{"compound": "gas-phase reaction SnEt4 + H2S → SnEt3(SH) + C2H6", "method": "transition-state theory on ωB97M-V//PBE0-D3(BJ)", "remark": "not checked against measurements; the barrier from the reactants' complex may be much higher", "log10 of the rate per molecule in s⁻¹ under 100 Pa of the co-reactant (200 °C)": -13.1, "log10 of the rate per molecule in s⁻¹ under 100 Pa of the co-reactant (300 °C)": -10.4, "log10 of the rate per molecule in s⁻¹ under 100 Pa of the co-reactant (400 °C)": -8.4}
{"compound": "gas-phase reaction RuCp(dmpd) + H2 → Ru(dmpd)H + CpH", "system": "dmpd: 2,4-dimethylpentadienyl", "method": "transition-state theory on ωB97M(2)//PBE0-D3(BJ)", "remark": "not checked against measurements; the saddle lies below the separated products; oxidative addition wasn't searched", "log10 of the rate per molecule in s⁻¹ under 100 Pa of the co-reactant (200 °C)": -25.7, "log10 of the rate per molecule in s⁻¹ under 100 Pa of the co-reactant (300 °C)": -19.5, "log10 of the rate per molecule in s⁻¹ under 100 Pa of the co-reactant (400 °C)": -15.1}
{"compound": "gas-phase reaction MoCp(allyl)(CO)2 + NH3 → MoCp(NH2)(CO)2 + propene", "method": "transition-state theory on r2SCAN-D4//PBE0-D3(BJ)", "remark": "not checked against measurements; the barrier from the reactants' complex may be much higher", "log10 of the rate per molecule in s⁻¹ under 100 Pa of the co-reactant (200 °C)": -8.3, "log10 of the rate per molecule in s⁻¹ under 100 Pa of the co-reactant (300 °C)": -6.4, "log10 of the rate per molecule in s⁻¹ under 100 Pa of the co-reactant (400 °C)": -5.0}
{"compound": "the gas-phase reaction NbBr5 + NH3 → NbBr4(NH2) + HBr", "method": "transition-state theory on r2SCAN-D4//PBE0-D3(BJ)", "remark": "not checked against measurements; the saddle lies below the separated products; the barrier from the reactants' complex may be much higher", "log10 of the rate per molecule in s⁻¹ under 100 Pa of the co-reactant (200 °C)": -0.9, "log10 of the rate per molecule in s⁻¹ under 100 Pa of the co-reactant (300 °C)": -0.3, "log10 of the rate per molecule in s⁻¹ under 100 Pa of the co-reactant (400 °C)": 0.1}
{"compound": "gas-phase reaction Pt(MeCp)Me3 + H2 → PtHMe3 + MeCpH", "method": "transition-state theory on r2SCAN-D4//PBE0-D3(BJ)", "remark": "not checked against measurements; the saddle lies below the separated products; a species has a lower, rearranged form; oxidative addition wasn't searched", "log10 of the rate per molecule in s⁻¹ under 100 Pa of the co-reactant (200 °C)": -10.9, "log10 of the rate per molecule in s⁻¹ under 100 Pa of the co-reactant (300 °C)": -8.3, "log10 of the rate per molecule in s⁻¹ under 100 Pa of the co-reactant (400 °C)": -6.5}
{"compound": "the gas-phase reaction Ti(OiPr)4 + H2 → TiH(OiPr)3 + iPrOH", "method": "transition-state theory on r2SCAN-D4//PBE0-D3(BJ)", "remark": "not checked against measurements; the saddle lies below the separated products", "log10 of the rate per molecule in s⁻¹ under 100 Pa of the co-reactant (200 °C)": -10.9, "log10 of the rate per molecule in s⁻¹ under 100 Pa of the co-reactant (300 °C)": -8.2, "log10 of the rate per molecule in s⁻¹ under 100 Pa of the co-reactant (400 °C)": -6.4}
{"compound": "gas-phase reaction HfI4 + NH3 → HfI3(NH2) + HI", "method": "transition-state theory on PBE0-D3(BJ)", "remark": "not checked against measurements; the saddle lies below the separated products; the barrier from the reactants' complex may be much higher", "log10 of the rate per molecule in s⁻¹ under 100 Pa of the co-reactant (200 °C)": -3.2, "log10 of the rate per molecule in s⁻¹ under 100 Pa of the co-reactant (300 °C)": -2.0, "log10 of the rate per molecule in s⁻¹ under 100 Pa of the co-reactant (400 °C)": -1.2}
{"compound": "gas-phase reaction Ge(hmds)2 + NH3 → Ge(NH2)(hmds) + SiMe3(NHSiMe3)", "system": "hmds: bis(trimethylsilyl)amido", "method": "transition-state theory on ωB97M(2)//PBE0-D3(BJ)", "remark": "not checked against measurements; the barrier from the reactants' complex may be much higher", "log10 of the rate per molecule in s⁻¹ under 100 Pa of the co-reactant (200 °C)": -2.5, "log10 of the rate per molecule in s⁻¹ under 100 Pa of the co-reactant (300 °C)": -1.7, "log10 of the rate per molecule in s⁻¹ under 100 Pa of the co-reactant (400 °C)": -1.1}
{"compound": "gas-phase reaction InMe2(dmp) + H2O → InMe2(OH) + NMe2Pr", "system": "dmp: 3-dimethylaminopropyl", "method": "transition-state theory on r2SCAN-D4//PBE0-D3(BJ)", "remark": "not checked against measurements; the barrier from the reactants' complex may be much higher", "log10 of the rate per molecule in s⁻¹ under 100 Pa of the co-reactant (200 °C)": -4.0, "log10 of the rate per molecule in s⁻¹ under 100 Pa of the co-reactant (300 °C)": -2.9, "log10 of the rate per molecule in s⁻¹ under 100 Pa of the co-reactant (400 °C)": -2.1}
{"compound": "gas-phase reaction MoOBr3 + SiH4 → Mo(O)HBr2 + SiH3Br", "method": "transition-state theory on CCSD(T)//PBE0-D3(BJ)", "remark": "not checked against measurements", "log10 of the rate per molecule in s⁻¹ under 100 Pa of the co-reactant (200 °C)": -3.9, "log10 of the rate per molecule in s⁻¹ under 100 Pa of the co-reactant (300 °C)": -2.8, "log10 of the rate per molecule in s⁻¹ under 100 Pa of the co-reactant (400 °C)": -2.1}
{"compound": "gas-phase reaction Ru(EtCp)2 + HF → Ru(EtCp)F + EtCpH", "method": "transition-state theory on r2SCAN-D4//PBE0-D3(BJ)", "remark": "not checked against measurements; the saddle lies below the separated products; the barrier from the reactants' complex may be much higher", "log10 of the rate per molecule in s⁻¹ under 100 Pa of the co-reactant (200 °C)": -14.6, "log10 of the rate per molecule in s⁻¹ under 100 Pa of the co-reactant (300 °C)": -10.2, "log10 of the rate per molecule in s⁻¹ under 100 Pa of the co-reactant (400 °C)": -7.2}
{"compound": "gas-phase reaction MoO2F2 + SiH4 → MoO2HF + SiH3F", "method": "transition-state theory on PBE0-D3(BJ)", "remark": "not checked against measurements", "log10 of the rate per molecule in s⁻¹ under 100 Pa of the co-reactant (200 °C)": -4.5, "log10 of the rate per molecule in s⁻¹ under 100 Pa of the co-reactant (300 °C)": -3.2, "log10 of the rate per molecule in s⁻¹ under 100 Pa of the co-reactant (400 °C)": -2.3}
{"compound": "gas-phase reaction NiCp2 + H2O → NiCp(OH) + CpH", "method": "transition-state theory on CCSD(T)//PBE0-D3(BJ)", "remark": "not checked against measurements; the program warned about an electronic state; the barrier from the reactants' complex may be much higher", "log10 of the rate per molecule in s⁻¹ under 100 Pa of the co-reactant (200 °C)": -12.4, "log10 of the rate per molecule in s⁻¹ under 100 Pa of the co-reactant (300 °C)": -9.7, "log10 of the rate per molecule in s⁻¹ under 100 Pa of the co-reactant (400 °C)": -7.7}
{"compound": "gas-phase reaction SiMe3(NMe2) + HF → SiMe3F + HNMe2", "method": "transition-state theory on PBE0-D3(BJ)", "remark": "not checked against measurements; the barrier from the reactants' complex may be much higher", "log10 of the rate per molecule in s⁻¹ under 100 Pa of the co-reactant (200 °C)": 0.8, "log10 of the rate per molecule in s⁻¹ under 100 Pa of the co-reactant (300 °C)": 1.0, "log10 of the rate per molecule in s⁻¹ under 100 Pa of the co-reactant (400 °C)": 1.2}
{"compound": "gas-phase reaction Ir(allyl)(chd) + NH3 → Ir(NH2)(chd) + propene", "system": "chd: 1,3-cyclohexadiene", "method": "transition-state theory on r2SCAN-D4//PBE0-D3(BJ)", "remark": "not checked against measurements; the barrier from the reactants' complex may be much higher", "log10 of the rate per molecule in s⁻¹ under 100 Pa of the co-reactant (200 °C)": -2.9, "log10 of the rate per molecule in s⁻¹ under 100 Pa of the co-reactant (300 °C)": -2.0, "log10 of the rate per molecule in s⁻¹ under 100 Pa of the co-reactant (400 °C)": -1.3}
{"compound": "the gas-phase reaction MnCp2 + HF → MnCpF + CpH", "method": "transition-state theory on ωB97M(2)//PBE0-D3(BJ)", "remark": "not checked against measurements; a ground state's spin is unsure; the reactants first form a complex; the barrier from the reactants' complex may be much higher", "log10 of the rate per molecule in s⁻¹ under 100 Pa of the co-reactant (200 °C)": 1.7, "log10 of the rate per molecule in s⁻¹ under 100 Pa of the co-reactant (300 °C)": 1.8, "log10 of the rate per molecule in s⁻¹ under 100 Pa of the co-reactant (400 °C)": 1.9}
{"compound": "gas-phase reaction Ni(EtCp)2 + H2 → Ni(EtCp)H + EtCpH", "method": "transition-state theory on r2SCAN-D4//PBE0-D3(BJ)", "remark": "not checked against measurements; the saddle lies below the separated products; oxidative addition wasn't searched", "log10 of the rate per molecule in s⁻¹ under 100 Pa of the co-reactant (200 °C)": -10.9, "log10 of the rate per molecule in s⁻¹ under 100 Pa of the co-reactant (300 °C)": -8.3, "log10 of the rate per molecule in s⁻¹ under 100 Pa of the co-reactant (400 °C)": -6.5}
{"compound": "gas-phase reaction MoO2Cl2 + NH3 → MoO2Cl(NH2) + HCl", "method": "transition-state theory on r2SCAN-D4//PBE0-D3(BJ)", "remark": "not checked against measurements; the barrier from the reactants' complex may be much higher", "log10 of the rate per molecule in s⁻¹ under 100 Pa of the co-reactant (200 °C)": -4.0, "log10 of the rate per molecule in s⁻¹ under 100 Pa of the co-reactant (300 °C)": -2.8, "log10 of the rate per molecule in s⁻¹ under 100 Pa of the co-reactant (400 °C)": -1.9}
{"compound": "the gas-phase reaction Ga(iPr)3 + NH3 → Ga(iPr)2(NH2) + C3H8", "method": "transition-state theory on ωB97M(2)//PBE0-D3(BJ)", "remark": "not checked against measurements; the barrier from the reactants' complex may be much higher", "log10 of the rate per molecule in s⁻¹ under 100 Pa of the co-reactant (200 °C)": -4.8, "log10 of the rate per molecule in s⁻¹ under 100 Pa of the co-reactant (300 °C)": -3.5, "log10 of the rate per molecule in s⁻¹ under 100 Pa of the co-reactant (400 °C)": -2.6}
{"compound": "the gas-phase reaction Ti(NEt2)4 + H2O → Ti(NEt2)3(OH) + HNEt2", "method": "transition-state theory on ωB97M-V//PBE0-D3(BJ)", "remark": "not checked against measurements; the barrier from the reactants' complex may be much higher", "log10 of the rate per molecule in s⁻¹ under 100 Pa of the co-reactant (200 °C)": 0.0, "log10 of the rate per molecule in s⁻¹ under 100 Pa of the co-reactant (300 °C)": 0.2, "log10 of the rate per molecule in s⁻¹ under 100 Pa of the co-reactant (400 °C)": 0.4}
{"compound": "gas-phase reaction Ru(EtCp)(dmpd) + H2 → Ru(EtCp)H + Hdmpd", "system": "dmpd: 2,4-dimethylpentadienyl", "method": "transition-state theory on r2SCAN-D4//PBE0-D3(BJ)", "remark": "not checked against measurements; the saddle lies below the separated products; oxidative addition wasn't searched", "log10 of the rate per molecule in s⁻¹ under 100 Pa of the co-reactant (200 °C)": -18.3, "log10 of the rate per molecule in s⁻¹ under 100 Pa of the co-reactant (300 °C)": -13.0, "log10 of the rate per molecule in s⁻¹ under 100 Pa of the co-reactant (400 °C)": -9.3}
{"compound": "gas-phase reaction Co(acac)(CO)2 + H2 → CoH(CO)2 + Hacac", "system": "acac: acetylacetonato", "method": "transition-state theory on PBE0-D3(BJ)", "remark": "not checked against measurements; the saddle lies below the separated products; a ground state's spin is unsure; oxidative addition wasn't searched", "log10 of the rate per molecule in s⁻¹ under 100 Pa of the co-reactant (200 °C)": -6.5, "log10 of the rate per molecule in s⁻¹ under 100 Pa of the co-reactant (300 °C)": -3.8, "log10 of the rate per molecule in s⁻¹ under 100 Pa of the co-reactant (400 °C)": -2.6}
{"compound": "the gas-phase reaction Ge(NEt2)4 + H2S → Ge(NEt2)3(SH) + HNEt2", "method": "transition-state theory on PBE0-D3(BJ)", "remark": "not checked against measurements; a lower saddle may have been missed; the barrier from the reactants' complex may be much higher", "log10 of the rate per molecule in s⁻¹ under 100 Pa of the co-reactant (200 °C)": -9.2, "log10 of the rate per molecule in s⁻¹ under 100 Pa of the co-reactant (300 °C)": -7.3, "log10 of the rate per molecule in s⁻¹ under 100 Pa of the co-reactant (400 °C)": -6.0}
{"compound": "the gas-phase reaction SiH2Me2 + HF → SiHMe2F + H2", "method": "transition-state theory on ωB97M-V//PBE0-D3(BJ)", "remark": "not checked against measurements; the barrier from the reactants' complex may be much higher", "log10 of the rate per molecule in s⁻¹ under 100 Pa of the co-reactant (200 °C)": -9.4, "log10 of the rate per molecule in s⁻¹ under 100 Pa of the co-reactant (300 °C)": -7.2, "log10 of the rate per molecule in s⁻¹ under 100 Pa of the co-reactant (400 °C)": -5.6}